Computed values

am-HfO2 with a surface OH concentration of 6.7 per nm², O atom (in C9H21O3Ti; bonded to C and Ti; accepting an H bond from O; one of 2 alike) of the adsorbed product of the step O-H* + Ti(OiPr)4 → O-Ti(OiPr)3* + iPrOH, at a coverage of 0.84/nm² by r2SCAN ΔSCF on r2SCAN+rVV10 geometries (remark: not checked against measurements; one small patch, and a learned potential made the glass; the product may have lower forms) => core-level O 1s binding-energy shift relative to O bonded to C and Ti in gaseous Ti(OiPr)4 -1.00 eV, initial-state part of the O 1s shift (relative to O bonded to C and Ti in gaseous Ti(OiPr)4) -0.10 eV, final-state (screening) part of the O 1s shift (relative to O bonded to C and Ti in gaseous Ti(OiPr)4) -0.90 eV
antipolar Pbca phase of ZrO2 with Gd substituted on 12.5% of the cation sites and 3.12% of the O sites vacant for charge compensation, lattice-matched to the polar phase's (111) plane under 0% biaxial strain, own minimum-energy orientation, cation disorder from a single Zr28Gd4O62 SQS by r2SCAN+rVV10 (remark: not checked against measurements) => shortest pseudocubic lattice parameter 5.095 Å, intermediate-length cell edge in the pseudocubic setting 5.163 Å, pseudocubic long-axis length 5.267 Å
carborundum in P63mc, #186, Mo dopant on the Si sublattice at the C core of the 90° Shockley partial on the basal plane, 4H polytype, Burgers vector 1/3⟨1-100⟩, line along ⟨11-20⟩, glide plane (0001), core structure: glide set, with the double-period reconstruction, one defect per 12.3 Å of line by DFT (r2SCAN) (remark: an electronic state is unsure) => nearest-neighbor distance of Mo at the dislocation core, charge state 0 1.82 Å, Löwdin charge on Mo at the dislocation core in charge state 0 1.05 e, distance of the lowest-energy site from the dislocation core centre, charge state 0 0.6 Å, Voronoi excess volume, before segregation, of its most favourable core site at charge 0 5.9 %
Sb_6 cluster on the clean InP(110) surface, adsorbed without reacting with the surface by r2SCAN+rVV10 (remark: this method missed its lab check) => flat-lying to heaped or upright conversion energy -0.53 eV
reaction RuCp2* → Ru(cyclo[CCHCHCHCH])(Cp)* + H* on Al/Ru-terminated RuAl(110) by optB88-vdW//rev-vdW-DF2 (remark: this method puts whole depositions too far uphill; an adsorbate's ring lies on the surface, and has nearly left its metal) => reaction energy relative to isolated adsorbed species, without coadsorbate interactions -1.89 eV
gallium mononitride in P63mc, #186, ordered alloy with Ge substituting for 1 of 8 Ga atoms, B4 parent lattice, cell formula Ga7GeN8, cell symmetry P3m1, total charge 0 by DFT (PBEsol) => average lattice parameter a referred to the host unit cell 3.203 Å, average c-axis length normalized to the host unit cell 5.240 Å
Ag at the coincidence interface of Ir(111) with O-terminated α-quartz SiO2(0001), one solute atom per 0.83 nm², matched at 13:4 surface cells, rotated by 13.9°, SiO2 strained by -0.4% and -0.4% by DFT (PBEsol) (remark: not checked against measurements; an idealized interface, with no sites tried inside the SiO2; the partner has distorted) => minimum segregation energy over all sites, relative to a substitutional site in bulk Ir (negative if bound) -1.63 eV
Al(CH3)3_ads → Al(CH3)2_ads + CH3_ads on the Al/Rh-terminated (110) face of RhAl (areal density of preadsorbed Rh = 15.8 nm⁻²), simulation cell of 1.01 nm² in the surface plane by optB88-vdW//rev-vdW-DF2 (remark: the same calculation in rev-vdW-DF2 missed its lab check on clean surfaces' barriers; an adsorbed state may be short-lived; only an estimate, as no saddle converged; further bonds break past the saddle) => Ea,rev (from separately adsorbed products) 0.06 eV
a-InZnO (In:Zn = 1:1), Zn atom (bonded to 4 O at 1.84 to 2.06 Å), melt-quench model no. 5, without defects by LAK on r2SCAN geometries (remark: such values missed their lab check; a learned potential made the glass) => ⁶⁷Zn NMR quadrupolar coupling parameter C_Q -27.7 MHz
fluorinated monoclinic HfO2(-111), with 18.3 F per nm², reaction Hf* + 4 F* + CH3SH(g) → Hf vacancy + HfF3(SCH3)(g) + HF(g) at a top Hf atom (originally bonded to 6 F; already out on the surface, 6.3 Å from its lattice site), in a rebuilt form of the surface, 1.31 nm² cell by rev-vdW-DF2//r2SCAN+rVV10 (remark: r2SCAN+rVV10 missed its lab check on which materials etch; the surface has many rebuilt forms, and lower ones may exist; the surface is metastable, as it has a lower form) => overall energy of reaction per atom etched 2.95 eV
decomposition of ZrI* to Zr* and I* on Si-terminated ZrSi2(021) (c < a < b) by harmonic transition-state theory on r2SCAN+rVV10//rev-vdW-DF2 (remark: the same calculation in rev-vdW-DF2 missed its lab check on barriers) => log10 of the forward rate constant in s⁻¹ at 200 °C -0.7, log10 of the forward rate constant in s⁻¹ at 300 °C 1.6, log10 of the forward rate constant in s⁻¹ at 400 °C 3.2, log10 of the reverse rate constant in s⁻¹ at 300 °C, per site at unit coverages 5.6
amorphous Al2O3 on amorphous In3GaZn2O8, O atom (bonded to 1 Ga at 1.88 Å, 2 Zn at 1.95 to 2.05 Å and 1 In at 2.31 Å; 5.3 Å from the defect's centre; 6.9 Å into the amorphous In3GaZn2O8 from the other interface) at an O vacancy with added 2 F (charge 0; 6.6 Å into the amorphous In3GaZn2O8 from the interface) in a stack by r2SCAN ΔSCF on HSE06 geometries (remark: atoms' shifts narrowly missed their lab check; one small model of the interface; includes a wider rearrangement of the stack) => O 1s binding energy shift with respect to the same atom without the defect 0.66 eV